{"compound": "bare Co(0001) surface", "system": "surface Co atom (bonded to 9 Co, and to C of the adsorbate; 0.1 Å above the adsorbate-free surface's top heavy atom; one of 3 alike) beside reacted COS (split into CO (on Co) and S (on Co)), surface coverage 1.19 nm⁻²", "method": "r²SCAN ΔSCF on r²SCAN+rVV10 geometries", "remark": "its lab check passed, but had no case like this; other products may be lower; about the mean of a spin-split line", "Co 2p3/2 binding energy shift relative to the substrate peak [eV]": -0.09, "Co 2p3/2 initial-state shift vs. the substrate line [eV]": -0.13, "final-state component of the Co 2p3/2 CLS (referenced to the substrate line) [eV]": 0.04}
{"compound": "bare Al(111) surface", "system": "Co atom (in C11H10Co2O5; bonded to 5 C, and to Al of the surface) of the adsorbed product of the step CCTBA → CO* + C11H10Co2O5* (CCTBA dissociates at its Co-C bond), surface coverage 0.91 nm⁻²", "method": "r²SCAN ΔSCF on r²SCAN+rVV10 geometries", "remark": "not checked against measurements; the product may have lower forms; less sure for a transition metal in a compound", "core-level Co 2p3/2 binding-energy shift (relative to Co bonded to 5 C and Co in gaseous CCTBA, after adding the adsorbate-free surface's work function) [eV]": -2.39, "initial-state part of the Co 2p3/2 shift (relative to Co bonded to 5 C and Co in gaseous CCTBA, after adding the adsorbate-free surface's work function) [eV]": -0.22, "final-state (screening) part of the Co 2p3/2 shift (relative to Co bonded to 5 C and Co in gaseous CCTBA, after adding the adsorbate-free surface's work function) [eV]": -2.17}